Computed values

Q: What does HSE06 give for rhombohedral C2 Mg1 Mn1 N4 (R-3m)?
A: The calculated minimum vertical gap between the valence and conduction bands is 4.07 eV.